| crystal | space group | theory | remark | ΔE_mix vs. Cmmm ZrSnO₄ and Cmmm ZrGeO₄ [meV/atom] |
|---|---|---|---|---|
| Zr2SnGeO8 | Immm | LDA | doubtful: the cell and its end members may not have kept one structure | 2.670 |